{"formula": "Pb2SnRuO6", "sg": "P4/mmm", "xc": "DFT-r2SCAN", "spin polarisation of the electronic states near the Fermi level [%]": -88.25}
{"formula": "copper dioxide", "sg": "Fd-3m", "xc": "DFT-PBE", "remark": "doubtful: the average over energy may be far from the value at the Fermi level itself, and can even change the other way", "spin polarisation of the electronic states near the Fermi level [%]": 61.24}
{"formula": "La2RuAlO6", "sg": "P4/mmm", "xc": "DFT-PBE", "remark": "doubtful", "spin polarisation of the electronic states near the Fermi level [%]": 0.79, "largest on-site spin moment [μ_B]": 0.436}
{"formula": "Cs2AgTiF6", "sg": "Fm-3m", "xc": "DFT-PBEsol", "spin polarisation of the electronic states near the Fermi level [%]": 99.57, "largest on-site spin moment [μ_B]": 0.885}
{"formula": "Mn3Co6In2Sb", "sg": "P-3m1", "xc": "DFT-PBEsol", "remark": "doubtful: the average over energy may be far from the value at the Fermi level itself, and can even change the other way", "spin polarisation of the electronic states near the Fermi level [%]": 29.63}
{"formula": "TiVO4", "sg": "Cmmm", "case": "+3% (001) biaxial strain", "xc": "DFT-PBE", "spin polarisation of the electronic states near the Fermi level [%]": 99.01, "largest on-site spin moment [μ_B]": 0.986, "total energy per atom referenced to zero strain [meV atom⁻¹]": 17.81, "average in-plane normal stress (+ tensile, − compressive) [GPa]": 8.967}
{"formula": "Mn3GaP", "sg": "Pm-3m", "xc": "DFT-PBE", "remark": "not the ground state", "spin polarisation of the electronic states near the Fermi level [%]": -27.10, "elastic constant C11 [GPa]": 136.7, "elastic constant C12 [GPa]": -27.51, "elastic constant C44 [GPa]": -8.27, "largest on-site spin moment [μ_B]": 3.023}
{"formula": "Fe2Ni", "sg": "I4/mmm", "xc": "DFT-PBE", "remark": "doubtful", "spin polarisation of the electronic states near the Fermi level [%]": -39.76}
{"formula": "RhPt2Pd2Au3", "sg": "P2/m", "xc": "DFT-PBE", "remark": "doubtful: the k-mesh, or the interpolation on it, may be too coarse", "spin polarisation of the electronic states near the Fermi level [%]": -8.33, "largest on-site spin moment [μ_B]": 0.510}
{"formula": "VSiC2", "sg": "P-4m2", "xc": "DFT-PBE", "remark": "doubtful", "spin polarisation of the electronic states near the Fermi level [%]": 26.05}
{"formula": "IrRh2Co9", "sg": "P-62m", "case": "+2.25% biaxial strain in the (0001) plane", "xc": "DFT (LDA)", "spin polarisation of the electronic states near the Fermi level [%]": -21.60, "largest on-site spin moment [μ_B]": 1.712}
{"formula": "HfVO4", "sg": "Pmn21", "xc": "DFT-PBE", "remark": "doubtful: differences from other cells or methods may come from unequal k-meshes, smearings or other settings", "spin polarisation of the electronic states near the Fermi level [%]": 97.84, "largest on-site spin moment [μ_B]": 0.764}
{"formula": "VNbS4", "sg": "P-6m2", "xc": "vdW-DF-cx", "remark": "doubtful", "spin polarisation of the electronic states near the Fermi level [%]": -16.28}
{"formula": "Zr2VWS8", "case": "sheet", "xc": "DFT-PBEsol", "remark": "not the ground state; doubtful", "spin polarisation of the electronic states near the Fermi level [%]": 29.72, "largest on-site spin moment [μ_B]": 0.948}
{"formula": "B2 FeCo", "xc": "DFT-PBE", "spin polarisation of the electronic states near the Fermi level [%]": -61.63, "GH [GPa]": 92.30, "VRH-averaged elastic modulus E [GPa]": 238.6, "elastic constant C11 [GPa]": 265.2, "elastic constant C12 [GPa]": 155.0, "elastic constant C44 [GPa]": 130.4}
{"formula": "Zr3V3C4", "sg": "P3m1", "case": "lattice parameters set to Zr3Ti3C4 values", "xc": "DFT-PBEsol", "spin polarisation of the electronic states near the Fermi level [%]": 28.56, "largest on-site spin moment [μ_B]": 0.883}
{"formula": "HfNb2VO8", "sg": "Cmmm", "case": "+1.6% [001] uniaxial strain", "xc": "DFT-r2SCAN", "spin polarisation of the electronic states near the Fermi level [%]": 89.37, "largest on-site spin moment [μ_B]": 1.895}
{"formula": "Fe2Pt3Ni3", "sg": "Pmm2", "case": "+0.8% biaxial strain in the (001) plane", "xc": "DFT-PBEsol", "spin polarisation of the electronic states near the Fermi level [%]": -54.21, "largest on-site spin moment [μ_B]": 3.079, "total energy per atom referenced to zero strain [meV atom⁻¹]": 1.518, "average in-plane normal stress (+ tensile, − compressive) [GPa]": 3.014}
{"formula": "V3SnS8", "case": "sheet", "xc": "DFT-r2SCAN", "spin polarisation of the electronic states near the Fermi level [%]": 96.41, "largest on-site spin moment [μ_B]": 1.228}
{"formula": "SrBeTiPb2", "sg": "P4/nmm", "case": "+1.5% biaxial strain in the (001) plane", "xc": "DFT-PBE", "spin polarisation of the electronic states near the Fermi level [%]": -3.47, "total energy per atom referenced to zero strain [meV atom⁻¹]": 3.528}
{"formula": "iron dichloride", "sg": "P42/mnm", "case": "-2.4% (001) biaxial strain", "xc": "DFT-PBE", "remark": "not the ground state", "spin polarisation of the electronic states near the Fermi level [%]": -100, "largest on-site spin moment [μ_B]": 3.490, "average in-plane normal stress (+ tensile, − compressive) [GPa]": -1.560, "lab value": "unstrained FeCl2 (CdCl2 type, R-3m): ordered moment 4.5 μB (for Fe, extrapolated to 0 K)"}
{"formula": "RuBi2FeO6", "sg": "R3", "xc": "DFT-PBEsol", "remark": "doubtful", "spin polarisation of the electronic states near the Fermi level [%]": 21.79}
{"formula": "BaCoSO", "sg": "Cmcm", "case": "ε = +2.25% along [010], all other strain components zero", "xc": "DFT-PBEsol", "remark": "doubtful", "spin polarisation of the electronic states near the Fermi level [%]": -55.95}
{"formula": "H2CoO2", "sg": "P-3m1", "case": "(0001) plane strained biaxially by -1.5%, remaining dimensions unchanged", "xc": "DFT-r2SCAN", "spin polarisation of the electronic states near the Fermi level [%]": -100, "largest on-site spin moment [μ_B]": 2.702}